First-principles data

[DFT (r2SCAN)] BaGeAs2 [I-42d, No. 122]: shear modulus of elasticity = 20 GPa, elastic modulus (E) = 53 GPa
[DFT (r2SCAN)] MnFeGa2 [R-3m, No. 166]: crystal density = 7.57 g/cm³, E_hull (compound itself excluded from the hull) = 42 meV/atom, cohesive energy Ec = 3.53 eV atom⁻¹, Fermi-level density of states = 0.44 per eV per atom
[DFT (r2SCAN)] orthorhombic Ti3Sn: crystal density = 6.04 g/cm³, E_hull (compound itself excluded from the hull) = -43 meV/atom, cohesive energy Ec = 4.67 eV atom⁻¹, Fermi-level density of states = 0.55 per eV per atom; vs lab value: Ti3Sn (P63/mmc): density = 6 g/cm³
[DFT (r2SCAN)] AuGaHfO3 [P21/c, No. 14]: ΔHf = -2.44 eV atom⁻¹